First-principles data

* InGa2Al (P4/mmm): DFT-PBEsol (remark: without LO-TO splitting) highest optical phonon frequency at Γ 197 1/cm